Computed values

Within rev-vdW-DF2 on r2SCAN+rVV10 geometries, the reaction Si-O + H2 → Si-H + H-O of one molecule with one Si-O bond in Si$_{36}$F$_{8}$O$_{68}$ model of FSG (SiOF) containing 7 atom % F (for one 1.63 Å Si–O bond selected for low product energy, attacked Si coordinated by 4 O, leaving O by 2 Si, Si–O–Si angle 123°) (remark: barely checked against measurements; the glass is a bond-switching model; probably about 0.2 eV too low, to judge by coupled cluster on molecules) is found to have an E(TS) − E(free molecule) − E(empty glass) of 2.10 eV and a barrier height from the molecule's lowest-energy configuration adjacent to the bond of 2.08 eV.